Computed values

* V2Re intermetallic (P-3m1, trigonal): r²SCAN mass per unit volume 11.73 g cm⁻³, ⟨d_NN⟩ 2.583 Å, unit-cell parameter a 4.208 Å, length of lattice vector c 2.661 Å, mean Re-site bond distance (CN = 8) 2.602 Å
* Y2Sc6C (yttrium scandium carbide) (Fm-3m, cubic): GGA-PBEsol mass per unit volume 3.669 g cm⁻³, ⟨d_NN⟩ 2.500 Å, unit-cell parameter a 9.405 Å, mean C-site bond distance (CN = 6) 2.263 Å
* TlNaSeTe (I212121, orthorhombic): GGA-PBEsol mass per unit volume 5.166 g cm⁻³, ⟨d_NN⟩ 2.765 Å, unit-cell parameter a 6.785 Å, cell parameter along the b axis 7.093 Å, mean Tl-site bond distance (CN = 4) 2.753 Å
* Ta2RhAu3 intermetallic (Pm, monoclinic): r²SCAN mass per unit volume 17.56 g cm⁻³, ⟨d_NN⟩ 2.771 Å, average distance from Rh to its 12 nearest neighbors 2.860 Å, average distance from Au to its 12 nearest neighbors 2.869 Å
* ordered In0.5Al0.25Ga0.25P0.75As0.25 (Cm, monoclinic): HSE06 mass per unit volume 4.354 g cm⁻³, ⟨d_NN⟩ 2.441 Å, unit-cell parameter a 8.106 Å, cell parameter along the b axis 8.080 Å, length of lattice vector c 5.756 Å, ∠(a, c) of the conventional cell 90.01 deg
* AlB2As3 (P3m1, trigonal): r²SCAN mass per unit volume 4.550 g cm⁻³, ⟨d_NN⟩ 2.131 Å, unit-cell parameter a 3.580 Å, length of lattice vector c 8.991 Å, mean first-shell distance at the As site 2.146 Å
* SrO (strontium oxide) (P63/mmc, hexagonal), initially wurtzite: r²SCAN mass per unit volume 4.236 g cm⁻³, ⟨d_NN⟩ 2.465 Å, unit-cell parameter a 4.270 Å, length of lattice vector c 5.144 Å, minimum distance from Sr to any other atom 2.465 Å [measured: SrO (cubic, Fm-3m): density 5.05 g/cm³]
* YNiRh (P-6m2): GGA-PBEsol mass per unit volume 7.826 g cm⁻³, ⟨d_NN⟩ 2.562 Å, unit-cell parameter a 4.065 Å, length of lattice vector c 3.715 Å, mean Rh-site bond distance (CN = 3) 2.347 Å
* HgPb4S3Se2 (R3m, rhombohedral): HSE06 mass per unit volume 8.005 g cm⁻³, ⟨d_NN⟩ 2.893 Å, unit-cell parameter a 4.227 Å, length of lattice vector c 51.62 Å, mean Hg-site bond distance (CN = 6) 2.873 Å
* Li2SnN2 (lithium tin nitride) (P-3m1, trigonal): r²SCAN mass per unit volume 5.332 g cm⁻³, ⟨d_NN⟩ 2.094 Å, unit-cell parameter a 3.260 Å, length of lattice vector c 5.435 Å, mean Sn-site bond distance (CN = 6) 2.248 Å
* MgTiPt2 intermetallic (P4/mmm, tetragonal): r²SCAN mass per unit volume 12.41 g cm⁻³, ⟨d_NN⟩ 2.744 Å, unit-cell parameter a 2.895 Å, length of lattice vector c 7.381 Å, mean Ti-site bond distance (CN = 12) 2.786 Å
* Pt3Pd2Cu (P-3m1): r²SCAN mass per unit volume 16.34 g cm⁻³, ⟨d_NN⟩ 2.684 Å, unit-cell parameter a 2.744 Å, length of lattice vector c 13.43 Å, mean Pd-site bond distance (CN = 12) 2.773 Å
* Hf3Ti3Fe4Ni2 (I4/mmm): r²SCAN mass per unit volume 9.942 g cm⁻³, ⟨d_NN⟩ 2.624 Å, unit-cell parameter a 4.286 Å, length of lattice vector c 18.55 Å, average distance from Hf to its 8 nearest neighbors 2.642 Å, average distance from Ti to its 8 nearest neighbors 2.643 Å
* RbKZrF6 (rubidium potassium zirconium fluoride) (P312, trigonal): r²SCAN mass per unit volume 2.913 g cm⁻³, ⟨d_NN⟩ 2.179 Å, unit-cell parameter a 6.393 Å, length of lattice vector c 5.310 Å, mean K-site bond distance (CN = 6) 2.622 Å
* Be4ZnSe5 (beryllium zinc selenide) (R3m, rhombohedral): r²SCAN mass per unit volume 4.506 g cm⁻³, ⟨d_NN⟩ 2.247 Å, unit-cell parameter a 3.721 Å, length of lattice vector c 45.76 Å, mean Be-site bond distance (CN = 4) 2.258 Å
* ZnCd2HgSe4 (Cm): r²SCAN mass per unit volume 6.114 g cm⁻³, ⟨d_NN⟩ 2.558 Å, unit-cell parameter a 15.78 Å, cell parameter along the b axis 4.251 Å, length of lattice vector c 7.371 Å, ∠(a, c) of the conventional cell 117.6 deg
* W3NbSi2C6 (P3m1): r²SCAN mass per unit volume 8.774 g cm⁻³, ⟨d_NN⟩ 1.972 Å, unit-cell parameter a 3.155 Å, length of lattice vector c 16.97 Å, mean Nb-site bond distance (CN = 4) 2.077 Å
* In4NAs3 (Amm2, orthorhombic): r²SCAN mass per unit volume 5.836 g cm⁻³, ⟨d_NN⟩ 2.413 Å, unit-cell parameter a 4.108 Å, cell parameter along the b axis 8.283 Å, length of lattice vector c 11.68 Å, mean As-site bond distance (CN = 4) 2.615 Å
* KNaZn3O4 (potassium sodium zinc oxide) (Cm, monoclinic): r²SCAN mass per unit volume 4.451 g cm⁻³, ⟨d_NN⟩ 2.047 Å, unit-cell parameter a 11.80 Å, cell parameter along the b axis 3.365 Å, length of lattice vector c 8.338 Å, ∠(a, c) of the conventional cell 133.4 deg
* ordered SnS1.5Te0.5 (P-3m1, trigonal): r2SCAN+D3(BJ) mass per unit volume 4.969 g cm⁻³, ⟨d_NN⟩ 2.644 Å, unit-cell parameter a 7.538 Å, length of lattice vector c 6.264 Å, average distance from Te to its 3 nearest neighbors 2.861 Å
* TaTiGe (tantalum titanium germanide) (I4/mmm, tetragonal): r²SCAN mass per unit volume 10.33 g cm⁻³, ⟨d_NN⟩ 2.642 Å, unit-cell parameter a 3.654 Å, length of lattice vector c 14.52 Å, mean Ta-site bond distance (CN = 5) 2.679 Å
* WSe3 (tungsten selenide) (Pm-3m, cubic), under biaxial strain of +2.4% in the (001) plane: r²SCAN mass per unit volume 5.670 g cm⁻³, ⟨d_NN⟩ 2.473 Å, largest W–ligand distance in the first coordination shell 2.519 Å
* Mg2Hg2RhNi intermetallic (C2, monoclinic): GGA-PBEsol mass per unit volume 8.855 g cm⁻³, ⟨d_NN⟩ 2.613 Å, unit-cell parameter a 8.118 Å, cell parameter along the b axis 6.586 Å, length of lattice vector c 5.680 Å, ∠(a, c) of the conventional cell 131.0 deg
* ZrTi3F8 (R3m): HSE06+D3 mass per unit volume 4.411 g cm⁻³, ⟨d_NN⟩ 2.099 Å, unit-cell parameter a 5.774 Å, length of lattice vector c 15.13 Å, average distance from Ti to its 6 nearest neighbors 2.096 Å, average distance from Zr to its 6 nearest neighbors 2.164 Å
* Y3AgAuIn intermetallic (I4/mmm, tetragonal): r²SCAN mass per unit volume 7.772 g cm⁻³, ⟨d_NN⟩ 3.131 Å, unit-cell parameter a 5.131 Å, length of lattice vector c 22.28 Å, average distance from Ag to its 8 nearest neighbors 3.124 Å, average distance from Au to its 8 nearest neighbors 3.124 Å
* InAlB2PAs3 (Cm, monoclinic): r²SCAN mass per unit volume 4.685 g cm⁻³, ⟨d_NN⟩ 2.177 Å, unit-cell parameter a 13.43 Å, cell parameter along the b axis 3.708 Å, length of lattice vector c 6.578 Å, ∠(a, c) of the conventional cell 114.9 deg
* ScPt2Al3 intermetallic (P6/mmm, hexagonal): r²SCAN mass per unit volume 8.614 g cm⁻³, ⟨d_NN⟩ 2.654 Å, unit-cell parameter a 5.246 Å, length of lattice vector c 4.173 Å, mean Sc-site bond distance (CN = 18) 3.244 Å
* FePTe (P21/c): HSE06 mass per unit volume 7.303 g cm⁻³, ⟨d_NN⟩ 2.315 Å, unit-cell parameter a 5.994 Å, cell parameter along the b axis 5.933 Å, length of lattice vector c 5.986 Å, ∠(a, c) of the conventional cell 113.6 deg
* Au2SnTe3 (gold tin telluride) (Cmc21, orthorhombic): r2SCAN+D3(BJ) (remark: doubtful: the cells may differ in a second way, such as a distortion that only some of them made, so their differences needn't come from the stated change) mass per unit volume 7.736 g cm⁻³, ⟨d_NN⟩ 2.718 Å, unit-cell parameter a 13.40 Å, cell parameter along the b axis 7.746 Å, length of lattice vector c 7.406 Å, mean Sn-site bond distance (CN = 4) 2.816 Å
* Ti4Co7Ni intermetallic (P2/m, monoclinic): r²SCAN mass per unit volume 7.702 g cm⁻³, ⟨d_NN⟩ 2.451 Å, unit-cell parameter a 4.653 Å, cell parameter along the b axis 4.663 Å, length of lattice vector c 6.585 Å, ∠(a, c) of the conventional cell 90.20 deg
* ordered TaMo0.5W2.5 (P-4m2, tetragonal): r²SCAN mass per unit volume 17.57 g cm⁻³, ⟨d_NN⟩ 2.762 Å, unit-cell parameter a 4.518 Å, length of lattice vector c 6.375 Å, mean Mo-site bond distance (CN = 8) 2.763 Å
* Sc2RuIr intermetallic (P4/mmm, tetragonal): r²SCAN mass per unit volume 9.711 g cm⁻³, ⟨d_NN⟩ 2.763 Å, unit-cell parameter a 3.195 Å, length of lattice vector c 6.420 Å, mean Ir-site bond distance (CN = 8) 2.788 Å